Simulation summary

At the B2GP-PLYP-D3(BJ)//ωB97X-D3(BJ) level, gas-phase negative ion formation via e⁻ + GeF3Br → GeF3⁻ + Br (remark: not checked against measurements) shows a thermodynamic threshold (T = 0 K) of -0.34 eV.

According to ωB97M-V//ωB97X-D3(BJ), the reaction Ir(CO)(PH3)(g) + e⁻ → Ir(CO)(g) + PH3⁺(g) + 2e⁻ (remark: not checked against measurements) has a thermodynamic threshold (T = 0 K) of 11.62 eV.

According to PBE0-D3(BJ)//ωB97X-D3(BJ), the gas-phase electron-impact dissociative ionization e + RuBr3 → RuBr2⁺ + Br + 2e (remark: not checked against measurements; a ground state's spin is unsure) has a thermodynamic threshold (T = 0 K) of 11.29 eV.

According to CCSD(T)//ωB97X-D3(BJ), the gas-phase dissociative ionization e⁻ + ZnMe(NCO) → ZnMe + NCO⁺ + 2 e⁻ (remark: not checked against measurements) has a thermodynamic threshold (T = 0 K) of 16.45 eV.

According to CCSD(T)//ωB97X-D3(BJ), the gas-phase dissociative electron attachment e⁻ + Cd(OH)2 → Cd(OH)⁻ + OH (remark: not checked against measurements) has a thermodynamic threshold (T = 0 K) of 1.72 eV.

At the r2SCAN-D4//ωB97X-D3(BJ) level, gas-phase negative ion formation via e⁻ + MoO2Cl(OH) → MoOCl(OH)⁻ + O (remark: not checked against measurements) shows a thermodynamic threshold (T = 0 K) of 5.12 eV.

At the PBE0-D3(BJ)//ωB97X-D3(BJ) level, the gas-phase dissociative electron attachment e⁻ + BaF2 → BaF + F⁻ (remark: not checked against measurements) shows a thermodynamic threshold (T = 0 K) of 2.67 eV.

According to ωB97M-V//ωB97X-D3(BJ), the gas-phase dissociative ionization e⁻ + HNMe2 → NMe2⁺ + H + 2 e⁻ (parent molecule: dimethylamine) (remark: a ground state's spin is unsure; the ion is taken intact, though it has a lower isomer) has a thermodynamic threshold (T = 0 K) of 12.74 eV.

At the r2SCAN-D4//ωB97X-D3(BJ) level, the gas-phase electron-impact dissociative ionization e + SnCl3(OAc) → SnCl2(OAc)⁺ + Cl + 2e (remark: not checked against measurements) shows a thermodynamic threshold (T = 0 K) of 11.16 eV.

At the PBE0-D3(BJ)//ωB97X-D3(BJ) level, the gas-phase electron-impact dissociative ionization e + C2H5Br → C2H5⁺ + Br + 2e (parent molecule: bromoethane) shows a thermodynamic threshold (T = 0 K) of 11.09 eV.

According to CCSD(T)//ωB97X-D3(BJ), the ionizing electron–TiCl(NH2) collision in the gas phase that yields the TiCl cation, a neutral NH2 fragment and 2 free electrons (remark: not checked against measurements) has a thermodynamic threshold (T = 0 K) of 11.20 eV.

According to PBE0-D3(BJ)//ωB97X-D3(BJ), the gas-phase ion-pair formation e⁻ + VO(OiPr)3 → VO(OiPr)2⁻ + OiPr⁺ (rearranged) + e⁻ (remark: not checked against measurements) has a thermodynamic threshold (T = 0 K) of 7.99 eV.

According to ωB97M-V//ωB97X-D3(BJ), the gas-phase ion-pair formation e⁻ + Ru(CO)4(NMe3) → Ru(CO)4⁻ + NMe3⁺ + e⁻ (remark: not checked against measurements) has a thermodynamic threshold (T = 0 K) of 7.08 eV.

At the B2GP-PLYP-D3(BJ)//ωB97X-D3(BJ) level, the gas-phase electron-impact dissociative ionization PN + e⁻ → N⁺ + P + 2e⁻ (parent molecule: phosphorus mononitride) (remark: not checked against measurements) shows a thermodynamic threshold (T = 0 K) of 20.64 eV.

According to r2SCAN-D4//ωB97X-D3(BJ), the gas-phase dissociative electron attachment e⁻ + ZnCl(hfac) → Zn(hfac)⁻ + Cl (hfac: hexafluoroacetylacetonato) (remark: not checked against measurements) has a thermodynamic threshold (T = 0 K) of 2.15 eV.

At the r2SCAN-D4//ωB97X-D3(BJ) level, the gas-phase ion-pair formation e⁻ + Sn(allyl)2 → Sn(allyl)⁺ + allyl⁻ + e⁻ (remark: not checked against measurements) shows a thermodynamic threshold (T = 0 K) of 7.71 eV.

At the r2SCAN-D4//ωB97X-D3(BJ) level, the F⁻ + CFClBr⁺ ion-pair channel of gas-phase CF2ClBr under electron impact (remark: not checked against measurements) shows a thermodynamic threshold (T = 0 K) of 9.56 eV.

At the CCSD(T)//ωB97X-D3(BJ) level, the Br⁻ + ScCl2⁺ ion-pair channel of gas-phase ScCl2Br under electron impact (remark: not checked against measurements) shows a thermodynamic threshold (T = 0 K) of 8.43 eV.

At the r2SCAN-D4//ωB97X-D3(BJ) level, gas-phase negative ion formation via e⁻ + GaI3 → GaI2⁻ + I (remark: not checked against measurements) shows a thermodynamic threshold (T = 0 K) of -0.29 eV.

At the PBE0-D3(BJ)//ωB97X-D3(BJ) level, the gas-phase dissociative ionization e⁻ + GeMe3(CF3) → GeMe2(CF3) + CH3⁺ + 2 e⁻ (remark: not checked against measurements) shows a thermodynamic threshold (T = 0 K) of 13.38 eV.

At the B2GP-PLYP-D3(BJ)//ωB97X-D3(BJ) level, gas-phase negative ion formation via e⁻ + SnH2(CO) → SnH(CO)⁻ + H (remark: not checked against measurements) shows a thermodynamic threshold (T = 0 K) of 1.24 eV.

At the B2GP-PLYP-D3(BJ)//ωB97X-D3(BJ) level, the production of NH2⁻ plus SnF by dissociative attachment of a free electron to vapor-phase SnF(NH2) (remark: not checked against measurements) shows a thermodynamic threshold (T = 0 K) of 2.69 eV.

At the PBE0-D3(BJ)//ωB97X-D3(BJ) level, the gas-phase ion-pair formation e⁻ + SiHEt2 → SiEt2⁺ + H⁻ + e⁻ (remark: not checked against measurements) shows a thermodynamic threshold (T = 0 K) of 9.60 eV.

At the PBE0-D3(BJ)//ωB97X-D3(BJ) level, the gas-phase ion-pair formation e⁻ + AlMe2(OiPr) → AlMe2⁺ + OiPr⁻ + e⁻ (remark: not checked against measurements) shows a thermodynamic threshold (T = 0 K) of 9.37 eV.